First-principles data

An In atom (neighbours O at 2.09, 2.14, 2.20, 2.28 and 2.51 Å; H at 1.86 Å; nearest metal In at 3.06 Å; 1.86 Å from the defect) at an O vacancy holding one H (charge +1; as H on metal; the missing O was bonded to 3 In and 1 Ga; nearest metals In at 2.0 Å, In at 2.4 Å, Ga at 2.5 Å, In at 2.6 Å and In at 2.8 Å) in amorphous indium-gallium oxide (3:1 In:Ga) was studied in HSE06 ΔSCF on r2SCAN geometries (remark: not checked against measurements; a learned potential made the glass; includes a lasting rearrangement of the glass; without the cell's charged background, about 0.2 eV higher per unit of positive charge), where its EB(In 3d) − ⟨EB(In 3d, defect-free film)⟩ equals -0.02 eV.
Within HSE06 ΔSCF on r2SCAN geometries, an In atom (neighbours O at 2.12, 2.14, 2.15, 2.26 and 2.29 Å; H at 1.87 Å; nearest metal Zn at 2.86 Å; 1.87 Å from the defect) at an O vacancy holding one H (charge -1; as H on metal; the missing O was bonded to 3 In and 1 Zn; nearest metals In at 1.8 Å, In at 2.1 Å, Zn at 2.2 Å, In at 2.3 Å and Ga at 3.2 Å) in amorphous 2:1:1 indium-gallium-zinc oxide (remark: not checked against measurements; a learned potential made the glass; it may ionize in a larger cell; metals trap two of the electrons, and in HSE06 such forms are almost never as stable as charge +1; without the cell's charged background, about 0.2 eV higher per unit of positive charge) is found to have an EB(In 3d) − ⟨EB(In 3d, defect-free film)⟩ of -0.61 eV.
An In atom (neighbours O at 2.12, 2.18, 2.19, 2.24 and 2.37 Å; H at 1.79 Å; nearest metal In at 3.20 Å; 1.79 Å from the defect) at an O vacancy holding one H (charge -1; as H on metal; the missing O was bonded to 2 In and 1 Ga; nearest metals Ga at 1.6 Å, In at 1.9 Å, In at 2.4 Å, In at 3.1 Å and Ga at 3.1 Å) in amorphous indium-gallium oxide (2:1 In:Ga) was studied in LAK ΔSCF on r2SCAN geometries (remark: not checked against measurements; a learned potential made the glass; metals trap two of the electrons, and in HSE06 such forms are almost never as stable as charge +1; without the cell's charged background, about 0.2 eV higher per unit of positive charge), where its EB(In 3d) − ⟨EB(In 3d, defect-free film)⟩ equals -0.09 eV.
Within HSE06 ΔSCF on r2SCAN geometries, an In atom (neighbours O at 2.09, 2.13, 2.16 and 2.19 Å; H at 1.84 Å; nearest metal In at 3.19 Å; 1.84 Å from the defect) at an O vacancy with one H 2.5 Å away (charge -1; as H on metal; the missing O was bonded to 3 In; the metals nearest to the vacant site are In at 1.7 Å, In at 2.0 Å, In at 2.5 Å, In at 3.3 Å and In at 4.0 Å) in amorphous In2O3 (remark: not checked against measurements; a learned potential made the glass; it may ionize in a larger cell; metals trap two of the electrons, and in HSE06 such forms are almost never as stable as charge +1; without the cell's charged background, about 0.2 eV higher per unit of positive charge) is found to have an EB(In 3d) − ⟨EB(In 3d, defect-free film)⟩ of 0.04 eV.
An In atom (with a share of the trapped electrons; neighbours O at 2.20, 2.26, 2.30 and 2.53 Å; nearest metal Zn at 2.80 Å; 2.45 Å from the defect) at interstitial H (charge -1; as a hydroxyl; nearest metals In at 2.4 Å, In at 2.7 Å, In at 2.7 Å, In at 2.8 Å and Zn at 2.8 Å) in amorphous indium-zinc oxide (2:1 In:Zn) was studied in r2SCAN ΔSCF (remark: not checked against measurements; a learned potential made the glass; the structure isn't a minimum in HSE06; it may ionize in a larger cell; metals trap two of the electrons, and in HSE06 such forms are almost never as stable as charge +1; without the cell's charged background, about 0.2 eV higher per unit of positive charge), where its EB(In 3d) − ⟨EB(In 3d, defect-free film)⟩ equals -0.04 eV.
Within LAK ΔSCF on r2SCAN geometries, an In atom (neighbours O at 2.02, 2.07, 2.09 and 2.13 Å; nearest metal In at 3.20 Å; 3.0 Å from the defect) at interstitial H (charge +1; as a hydroxyl; nearest metals Zn at 2.4 Å, In at 2.7 Å, In at 2.8 Å, In at 3.0 Å and In at 3.5 Å) in amorphous In-Zn oxide (In:Zn = 5:1) (remark: not checked against measurements; a learned potential made the glass; without the cell's charged background, about 0.2 eV higher per unit of positive charge) is found to have an EB(In 3d) − ⟨EB(In 3d, defect-free film)⟩ of 0.35 eV.
An In atom (with a share of the trapped electrons; neighbours O at 2.07, 2.22, 2.50 and 2.51 Å; nearest metal Zn at 2.54 Å; 1.91 Å from the defect) at an O vacancy with one H 2.5 Å away (charge -1; as H on metal; the missing O was bonded to 1 In and 2 Zn; the metals nearest to the vacant site are Zn at 1.2 Å, In at 1.9 Å, Zn at 2.8 Å, Ga at 3.1 Å and Ga at 3.4 Å) in low-density amorphous InGaZnO4 (5.24 g/cm³) was studied in LAK ΔSCF on r2SCAN geometries (remark: not checked against measurements; a learned potential made the glass; metals trap two of the electrons, and in HSE06 such forms are almost never as stable as charge +1; without the cell's charged background, about 0.2 eV higher per unit of positive charge), where its EB(In 3d) − ⟨EB(In 3d, defect-free film)⟩ equals -0.33 eV.
Within LAK ΔSCF on r2SCAN geometries, an In atom (with a share of the trapped electrons; neighbours O at 2.06, 2.11 and 2.24 Å; nearest metal In at 2.79 Å; 4.55 Å from the defect) at interstitial H (charge -1; as a hydroxyl; nearest metals Ga at 2.3 Å, Ga at 2.6 Å, In at 2.6 Å, Ga at 2.7 Å and In at 2.7 Å) in amorphous In-Ga oxide (In:Ga = 1:1) (remark: not checked against measurements; a learned potential made the glass; metals trap two of the electrons, and in HSE06 such forms are almost never as stable as charge +1; includes a lasting rearrangement of the glass; without the cell's charged background, about 0.2 eV higher per unit of positive charge) is found to have an EB(In 3d) − ⟨EB(In 3d, defect-free film)⟩ of -0.10 eV.
Within r2SCAN ΔSCF, an In atom (with a share of the trapped electrons; neighbours O at 2.12, 2.15, 2.17 and 2.21 Å; nearest metal In at 2.91 Å; 3.73 Å from the defect) at an O vacancy holding one H (charge -1; as H on metal; the missing O was bonded to 2 In and 2 Zn; nearest metals Zn at 1.7 Å, Zn at 2.0 Å, In at 2.3 Å, In at 2.4 Å and Ga at 3.5 Å) in amorphous 5:1:3 indium-gallium-zinc oxide (remark: not checked against measurements; a learned potential made the glass; it may ionize in a larger cell; metals trap two of the electrons, and in HSE06 such forms are almost never as stable as charge +1; without the cell's charged background, about 0.2 eV higher per unit of positive charge) is found to have an EB(In 3d) − ⟨EB(In 3d, defect-free film)⟩ of -0.35 eV.
Within HSE06 ΔSCF on r2SCAN geometries, the nearest metal to an H on metal at an O vacancy holding one H (charge +1) in amorphous In-Ga-Zn oxide (In:Ga:Zn = 5:1:6) (remark: not checked against measurements; a learned potential made the glass; without the cell's charged background, about 0.2 eV higher per unit of positive charge; some sites include a lasting rearrangement of the glass) is found to have an average In 3d chemical shift at 7 indium sites from the mean indium binding energy in the defect-free film of 0.18 eV, a min. ΔBE(In 3d) (7 In sites, vs. mean In BE of the defect-free film) of 0.01 eV, a shift in In 3d core-electron binding energy (ΔCEBE) from the In average of the film without defects, maximum of 7 indium sites of 0.34 eV, an average Zn 2p chemical shift at 8 zinc sites from the mean zinc binding energy in the defect-free film of 0.26 eV, a min. ΔBE(Zn 2p) (8 Zn sites, vs. mean Zn BE of the defect-free film) of 0.05 eV and a shift in Zn 2p core-electron binding energy (ΔCEBE) from the Zn average of the film without defects, maximum of 8 zinc sites of 0.42 eV.
Within HSE06 ΔSCF on r2SCAN geometries, an In atom (neighbours O at 2.08, 2.10, 2.12, 2.14 and 2.35 Å; nearest metal Zn at 3.00 Å; 2.36 Å from the defect) at an O vacancy (charge +2; the missing O was bonded to 2 In and 2 Zn; nearest metals In at 2.4 Å, Zn at 2.5 Å, Zn at 2.7 Å, In at 2.8 Å and Zn at 2.9 Å) in amorphous indium-zinc oxide (1:2 In:Zn) (remark: not checked against measurements; a learned potential made the glass; includes a lasting rearrangement of the glass; without the cell's charged background, about 0.2 eV higher per unit of positive charge) is found to have an EB(In 3d) − ⟨EB(In 3d, defect-free film)⟩ of 0.50 eV.
An In atom (bonded to 4 O at 2.01 to 2.18 Å; 2.3 Å from the defect's centre; 1.1 Å into the amorphous In3GaZn2O8 from the interface) at an O vacancy (charge +2; 0.6 Å into the amorphous In3GaZn2O8 from the interface) in a stack of amorphous Al2O3 on amorphous In3GaZn2O8 was studied in HSE06 ΔSCF (remark: atoms' shifts narrowly missed their lab check; one small model of the interface; includes a wider rearrangement of the stack; atoms move off their sites), where its In 3d BE shift vs. the same atom without the defect equals 0.82 eV.
Within LAK ΔSCF on r2SCAN geometries, an In atom (neighbours O at 2.08, 2.15, 2.16, 2.23 and 2.30 Å; H at 1.97 Å; nearest metal Ga at 3.06 Å; 1.97 Å from the defect) at an O vacancy holding one H (charge +1; as H on metal; the missing O was bonded to 3 In; nearest metals In at 2.0 Å, In at 2.1 Å, In at 2.3 Å, Zn at 2.8 Å and Ga at 3.3 Å) in amorphous 3:1:1 indium-gallium-zinc oxide (remark: not checked against measurements; a learned potential made the glass; includes a lasting rearrangement of the glass; without the cell's charged background, about 0.2 eV higher per unit of positive charge) is found to have an EB(In 3d) − ⟨EB(In 3d, defect-free film)⟩ of -0.04 eV.
An In atom (with a share of the trapped electrons; neighbours O at 2.15, 2.16, 2.21, 2.21 and 2.32 Å; nearest metal In at 2.96 Å; 2.12 Å from the defect) at an O vacancy (charge 0; the missing O was bonded to 4 In; nearest metals In at 1.8 Å, In at 2.1 Å, In at 2.2 Å, In at 2.8 Å and In at 3.5 Å) in amorphous 4:1:1 indium-gallium-zinc oxide was studied in LAK ΔSCF on r2SCAN geometries (remark: not checked against measurements; a learned potential made the glass; includes a lasting rearrangement of the glass), where its EB(In 3d) − ⟨EB(In 3d, defect-free film)⟩ equals -0.27 eV.
An In atom (bonded to 4 O at 2.07 to 2.25 Å; 2.3 Å from the defect's centre; 5.9 Å into the amorphous InGaZnO4 from the other interface) at an O vacancy (charge +2; 6.4 Å into the amorphous InGaZnO4 from the interface) in a stack of amorphous Al2O3 film on amorphous InGaZnO4 was studied in r2SCAN ΔSCF on HSE06 geometries (remark: atoms' shifts narrowly missed their lab check; one small model of the interface; includes a wider rearrangement of the stack; atoms move off their sites; the defect has rebonded away from its first site), where its In 3d CLS vs. mean BE inside defect-free a-InGaZnO4 equals 0.87 eV.
An In atom (with a share of the trapped electrons; neighbours O at 2.10, 2.20, 2.27, 2.40 and 2.53 Å; nearest metal In at 3.00 Å; 1.9 Å from the defect) at an O vacancy (charge 0; the missing O was bonded to 3 In and 1 Ga; nearest metals In at 1.9 Å, In at 2.1 Å, In at 2.4 Å, Ga at 2.4 Å and Ga at 3.7 Å) in amorphous 3:2:1 indium-gallium-zinc oxide was studied in LAK ΔSCF on r2SCAN geometries (remark: not checked against measurements; a learned potential made the glass; it may ionize in a larger cell), where its EB(In 3d) − ⟨EB(In 3d, defect-free film)⟩ equals -0.77 eV.
An In atom (bonded to 5 O at 2.08 to 2.21 Å and 1 N at 2.27 Å; bonded to the added N; 3.4 Å into the amorphous In2O3 from the interface) at an O vacancy with added N (charge +5; 1.6 Å into the amorphous In2O3 from the interface) in a stack of amorphous HfO2 film on amorphous In2O3 was studied in PBEsol ΔSCF on HSE06 geometries (remark: atoms' shifts narrowly missed their lab check; one small model of the interface; includes a wider rearrangement of the stack; atoms move off their sites), where its In 3d BE shift vs. the same atom without the defect equals 0.74 eV, its In 3d chemical shift due to initial-state effects, relative to the same atom in the defect-free system equals 0.79 eV and its screening part of the defect-induced In 3d core-level shift (same atom, with vs. without the defect) equals -0.05 eV.